DFT results

| crystal | symmetry | system | method | remark | formation energy for EF in the middle of the band gap [eV] | ground-state defect charge for EF − EV = Eg/2 [e] |
|---|---|---|---|---|---|---|
| Mg3CdTe4 | P-43m | Er on Cd's site, an ordered alloy, with the pure elements as reservoirs | rev-vdW-DF2 with HSE06 band edges | the guest's 4f shell is frozen; not checked against measurements | -1.26 | 1 |